[RPBE] the asymmetric 67° grain boundary (0 1 -3)/(-3 -2 3) in D023 Al3Zr (remark: not checked against measurements): EGB = 1.08 J/m²
[PBEsol on HSE06 geometries] baddeleyite (zirconia), interstitial H atom complexed with a F dopant on an O site (H_i–F_O), charge +1, spin 1/2, on the O site with 3 Zr at a mean 2.09 Å, about C1 symmetry, nucleus: Zr with 7 O at 2.07 to 2.31 Å, 3.31 Å from the atom with the most spin (remark: not checked against measurements; this charge is never the stable one): ⁹¹Zr quadrupole coupling constant CQ = -20.5 MHz
[r2SCAN + one-dimensional multiphonon theory with HSE06 coupling] β-gallium oxide, Pt dopant on a Ga site (Pt_Ga), 6-fold O-coordinated Ga site, mean distance 2.00 Å, total magnetic moment 0 μB for q = +1 and 1 μB for q = 0 (remark: the host also self-traps holes; such values missed their lab check badly, and real capture can be far faster): hole capture cross section by direct multiphonon emission at 300 K for the defect in charge state 0 = 2.1e-19 cm²
[scalar-relativistic LDA] two-atom system of uncharged F and Xe in free space, lowest electronic state found, head-on collision, vs. center-of-mass energy (remark: not checked against measurements): minimum internuclear distance at a collision energy of 1000 eV = 0.4903 angstrom, minimum internuclear distance at a collision energy of 3000 eV = 0.3232 angstrom
[r2SCAN meta-GGA] amorphous InZnO_x (In/Zn = 1/1), In atom (with a share of the trapped electrons; neighbours O at 2.18, 2.26, 2.26, 2.34 and 2.43 Å; nearest metal In at 2.80 Å; 2.59 Å from the defect) at interstitial H (charge -1; as a hydroxyl; nearest metals In at 2.6 Å, In at 2.6 Å, Zn at 2.7 Å, In at 2.7 Å and Zn at 2.7 Å) (remark: a learned potential made the glass; the structure isn't a minimum in HSE06; it may ionize in a larger cell; metals trap two of the electrons, and in HSE06 such forms are almost never as stable as charge +1; includes a lasting rearrangement of the glass): increase in s-electron count within the atomic sphere relative to the same atom without the defect = 0.07
[r2SCAN+rVV10] BPSG dielectric containing three boron and two phosphorus atoms per 14 silicon atoms (represented by Si28B6P4O75), reaction B-O + NH3 → B-NH2 + H-O of one molecule with one B-O bond, attack on B in one BO3 unit, breaking a representative 1.37 Å bond to the O that bridges 1 B and 1 Si at 138° (remark: this method missed its lab check on reaction energies; the glass is a bond-switching model): Gibbs energy of reaction ΔrG (25 °C, all partial pressures 1 bar) = 0.75 eV, Gibbs energy of reaction ΔrG (400 °C, all partial pressures 1 bar) = 1.34 eV, Gibbs energy of reaction ΔrG (900 °C, all partial pressures 1 bar) = 2.08 eV
[scalar-relativistic r2SCAN] two-atom system of uncharged Be and Ta in free space, state: lowest found, energy reference: free atoms (remark: not checked against measurements; lacks spin-orbit coupling, which matters here): pair interaction energy at an interatomic distance of 1.3 Å = 9.559 eV, pair interaction energy at an interatomic distance of 1.4 Å = 6.369 eV, pair interaction energy at an interatomic distance of 1.5 Å = 4.114 eV, pair interaction energy at an interatomic distance of 1.6 Å = 2.597 eV, pair interaction energy at an interatomic distance of 1.8 Å = 0.497 eV, pair interaction energy at an interatomic distance of 2 Å = -0.927 eV
[HSE06 (relaxed in HSE06) + transition-state theory with r2SCAN prefactors] H at an interstitial site in amorphous In-Ga-Zn oxide (In:Ga:Zn = 1:4:1 at. ratio), 174-atom cell, configuration 7 (remark: a learned potential made the glass; the activation energy is too high, to judge by measurements): log10 defect diffusivity (cm²/s), 100 °C, EF at conduction band minimum, trapping at q = -1 = -18.7, log10 defect diffusivity (cm²/s), 200 °C, EF at conduction band minimum, trapping at q = -1 = -15.2, log10 defect diffusivity (cm²/s), 300 °C, EF at conduction band minimum, trapping at q = -1 = -12.9, log10 defect diffusivity (cm²/s), 400 °C, EF at conduction band minimum, trapping at q = -1 = -11.3
[HSE06 (relaxed in HSE06) + transition-state theory with r2SCAN prefactors] H interstitial in an amorphous In-Ga mixed oxide (In:Ga = 1:1 by moles of metal), 180-atom cell, configuration 2 (remark: a learned potential made the glass; the activation energy is too high, to judge by measurements; the highest saddle's energy is only estimated): log10 diffusion coefficient (cm²/s) of the defect with charge +1 at T = 100 °C = -18.7, log10 diffusion coefficient (cm²/s) of the defect with charge +1 at T = 200 °C = -14.9, log10 diffusion coefficient (cm²/s) of the defect with charge +1 at T = 300 °C = -12.5, log10 diffusion coefficient (cm²/s) of the defect with charge +1 at T = 400 °C = -10.9
[rev-vdW-DF2] CH3NH2 on Mo(111) (remark: this method missed its lab check): adsorption energy E_ads (negative = bound) = -1.26 eV, E_f [CH4(g)/NH3(g)/H2(g) reference] = -0.22 eV
[r2SCAN+rVV10] 4-atom Co cluster on TiN(111) capped by 1 ML O occupying the N sites of the following layer, most stable isomer not lying flat on the surface (remark: an idealized termination): closest Co···Co contact within the cluster = 2.30 angstrom, shortest adsorbate–O(surface) distance = 2.03 angstrom, total Bader charge of the cluster = 2.08 e, net Hirshfeld spin moment of the cluster = 8.6 μ_B, cluster/support interaction energy with the isolated cluster kept at its adsorbed geometry (positive for attraction) = 5.10 eV
[r2SCAN meta-GGA] Si atom dissolved interstitially in amorphous W2N, largest-void insertion with ionic relaxation, mean of the per-site values (remark: this method missed its lab check; a learned potential made the glass; the glass settled further at some sites; single hops understate the barrier to diffusion): energy barrier of the most facile single hop = 1.27 eV, saddle-point solution energy of the lowest-barrier hop vs. bulk Si = 1.56 eV
[r2SCAN on r2SCAN+rVV10 geometries] bare, unpassivated (100) MgO, Si atom (bonded to 2 H and 2 Cl, and to O of the surface) of intact adsorbed SiH2Cl2, coverage 0.71 × 10¹⁴ cm⁻² (remark: a bond of the surface opens): Bader effective charge of silicon in the ground state = 2.79 e, final-state Bader charge of Si, including the core-hole charge = 2.17 e, increase in the adsorbate's Bader electron population with the core hole (an overestimate of the charge transfer) = 0.30
[RPBE] HI(ads) on clean Rh(111), coverage 1.01 per nm², reacted: split into I (on Rh) and H (on Rh), 1 I-H bond opened (remark: the same calculation in r2SCAN+rVV10 missed its lab check; other products may be lower): reactive chemisorption energy, gas-phase reference (negative = exothermic) = -2.06 eV
[rev-vdW-DF2] CCHCCHCHCC on Ru(10-11) (remark: this method missed its lab check): formation energy (reference species: CH4(g), H2(g)) = 6.08 eV
[r2SCAN+rVV10] α-cristobalite SiO2(101) surface with 4.9 single silanols/nm², etch step (*NH)(*O)2SiF + HF(g) + NH3(g) → (*NH)(*O)SiF2 + *OH + NH3(g) (HF breaking the Si-O back bond, with NH3 as the proton's relay; NH in place of one of the site's O neighbours), simulation box with 1.63 nm² in-plane area (remark: a lower adsorbed state, with the proton already passed, may exist): zero-point energy correction to the co-adsorption energy of the two reactant molecules = 0.16 eV
[ωB97M-V/C-PCM//B3LYP-D4] aqueous-phase oxidation of SiH2(OH)-Ge(SiH3)3 (a model cluster for SiGe) with H2O2 at the Si-Ge bond, 3 additional explicit water molecules, 1 M etchant, stepwise oxidation (remark: this method missed its lab check): Gibbs free energy of the reactant complex relative to the separated reactants at 25 °C = 25.3 kJ/mol, ΔG of the first intermediate (adduct) vs. separated reactants at 25 °C = 81.5 kJ/mol, ΔG(separated reactants → adduct Int2) at 25 °C = 37.3 kJ/mol, Gibbs energy of the third transition state relative to the separated reactants (Ge-O forms, Si-Ge breaks, O-O breaks and 2 H transfers, 25 °C) = 91.7 kJ/mol, ΔG(separated reactants → product complex) at 25 °C = -413.6 kJ/mol
[harmonic transition-state theory on optB88-vdW//rev-vdW-DF2] reaction cyclo[C(CH3)(O)CHCHCHCH]* → (MeCp)* + O* on Ir(211) (remark: the same calculation in rev-vdW-DF2 missed its lab check on barriers): 200 °C forward rate constant, log10(k/s⁻¹) = 2.2, 300 °C forward rate constant, log10(k/s⁻¹) = 4.2, 400 °C forward rate constant, log10(k/s⁻¹) = 5.5, log10 of the site-normalized backward rate constant in s⁻¹ at unit coverages, 300 °C = -4.4
[optB86b-vdW on r2SCAN geometries] zirconium diboride (space group P6/mmm), Co diffusing by the vacancy mechanism, substitutional on the Zr site, paired with V_Zr (remark: the same calculation in r2SCAN missed its lab check; may not be converged with the cell's size; an upper bound; a lower path may be missing): Ea for diffusion at constant cv = 4.22 eV
[scalar-relativistic r2SCAN] two-atom system of uncharged Si and Zr in free space, μ < 0 if Zr is δ−, lowest-energy electronic solution found: μ(R = 0.2 Å) = -0.52 D, μ(R = 0.25 Å) = -0.61 D, μ(R = 0.3 Å) = -0.22 D, μ(R = 0.35 Å) = 0.69 D, μ(R = 0.4 Å) = 1.63 D, μ(R = 0.45 Å) = 2.20 D
[scalar-relativistic ωB97M-V] two-atom system of uncharged Mn and Zr in free space, lowest state identified, spin-unrestricted SCF (remark: unlike r2SCAN's): Nα − Nβ at R = 0.3 Å = 1
[r2SCAN meta-GGA] amorphous In-Ga-Zn oxide (In:Ga:Zn = 4:2:3), O atom (bonded to 1 In, 1 Ga and 1 Zn; to 2 In, 1 Ga and 1 Zn without the defect; 3.19 Å from the defect) at an O vacancy (charge +2; the missing O was bonded to 2 In and 2 Zn; nearest metals Zn at 2.3 Å, In at 2.5 Å, Zn at 2.6 Å, In at 3.1 Å and In at 3.3 Å) (remark: such values missed their lab check; a learned potential made the glass): NQCC C_Q for ¹⁷O = 5.56 MHz, asymmetry parameter η of the electric field gradient tensor = 0.57
[r2SCAN+rVV10] acetic acid adsorbed on bare rutile TiO2(110), molecular adsorption, coverage 0.87 nm⁻² (remark: at best metastable, as a reacted form is lower in r2SCAN+rVV10): Bader net charge on the adsorbed molecule or its fragments = 0.05 e, VL shift upon adsorption = -0.85 eV
[ωB97M-V//r2SCAN+rVV10] pristine TiO2-terminated (001) facet of SrTiO3 in its tetragonal phase, etch step CF4(g) → CF2 (on 1 O) + 2 F (each on 1 Ti) (CF4 breaking its C-F bond), periodic surface cell, 1.21 nm² in area (remark: not checked against measurements): energy of adsorption before the reaction step (negative if bound) = -0.34 eV, reaction energy relative to the separated reactants = -2.19 eV
[PBE0-D3(BJ)//ωB97X-D3(BJ)] gaseous IrOI2⁺, singlet, cation of: diiodooxoiridium (remark: a ground state's spin is unsure): ΔE_elec(triplet − singlet) = 0.05 eV
[transition-state theory on r2SCAN+rVV10] β-Si3N4(0001) with 6.0 × 10¹⁴ cm⁻² OH and 6.0 × 10¹⁴ cm⁻² NH, reaction C3H9Si* + H2 → C3H10Si + H* at a full inhibitor layer of (dimethylamino)trimethylsilane (bound by SiMe3(NMe2) + H* → SiC3H9* + C2H7N; 2.0 per nm²), in-plane cell area 1.50 nm², pressure of the gas 10 Pa (remark: this method missed its lab check on layers' densities and losses; the slab has a lower form): Arrhenius activation energy referenced to the adsorbed state at 250 °C = 2.60 eV, lg(A/s⁻¹) for the forward reaction of the adsorbed reactant, T = 250 °C = 9.4, common logarithm of the forward reaction rate coefficient (per second, from the adsorbed state) at 250 °C = -15.6, log10(k_rev/s⁻¹) at 250 °C = -2.5, EA (Arrhenius) for volatile product desorption at 250 °C = 0.33 eV, log10 of the prefactor of desorption of the gaseous product in s⁻¹ at 250 °C = 15.8
[DFT (PBEsol)] rock-salt ZrN (space group Fm-3m), O on N's site (remark: not checked against measurements): defect relaxation volume = 0.2 Å^3, rate of change of formation energy with (001) in-plane biaxial tensile strain = -4 meV/%, ∂E_form/∂ε for [100] uniaxial loading with free lateral relaxation, tensile strain positive = -2 meV/%
[RPBE//r2SCAN+rVV10] ZrF4 (β polymorph), (-111) surface, reaction Zr* + 4 F* + 3 CH4(g) → Zr vacancy + ZrF(CH3)3(g) + 3 HF(g) at a top Zr atom (originally bonded to 6 F), periodic surface cell, 1.80 nm² in area (remark: r2SCAN+rVV10 missed its lab check on which materials etch): overall ΔE per removed atom = 7.77 eV
[ωB97M-V//ωB97X-D3(BJ)] reactant complex of the gas-phase reaction Mo(cyclo[CH2CHCHCHCHCHCH])(CO)2 + Si(NH2)4 → MoH(cyclo[CH2CHCHCHCHCHCH])(NHSi(NH2)3)(CO)2, singlet; second reactant: a molecular model of an amino group; surface modeled: silicon nitride (remark: not checked against measurements): relative enthalpy ΔH at 298 K (isolated reactants taken as zero) = -125.6 kJ/mol
[r2SCAN+rVV10] wurtzite AlN doped with 8.33% Sc on the cation sites, (0001)-oriented film at +3% biaxial strain, single Al44Sc4N48 special quasirandom structure (remark: not checked against measurements): ε11^S (static, ⊥ c) = 8.73, εzz (static, z ∥ c) at constant strain = 11.01
[transition-state theory on r2SCAN+rVV10] clean Si(001)-2×1, strained by −3.0% in its plane, reaction SiH2Cl2(g) → SiHCl2* + H* (dissociative adsorption) at the two atoms of one dimer (bare Si and bare Si), 2.22 nm² cell (remark: this method missed its lab check on barriers): base-10 logarithm of the rate constant (s⁻¹) at 800 °C, with the adsorbed state as the initial state = 10.7, base-10 logarithm of the rate constant (s⁻¹) at 1000 °C, with the adsorbed state as the initial state = 10.8
[rev-vdW-DF2] Rh(CO)2 on Si-terminated RhSi(011) in the MnP structure, indexed with b < a < c (remark: this method missed its lab check): formation energy (reference phases: Rh(s), CH4(g), H2O(g), H2(g)) = 2.24 eV